First-principles data

Crystal	System	Functional	Remark	Zero-point energy correction [eV]	Smallest harmonic wavenumber [cm-1]	Largest harmonic wavenumber [cm-1]
gaseous Ir(NH2)2⁺	triplet, cation of: diamidoiridium	ωB97X-D3(BJ)	a ground state's spin is unsure	1.446	171	3597